First-principles data

Task: estimate the r2SCAN+U result for Mn2Fe3Ti3O12 (P1).
Answer: largest atomic moment 4.13 μB, magnetisation 0.77 T and lead of parallel spins over the best other order -71.2 meV per magnetic atom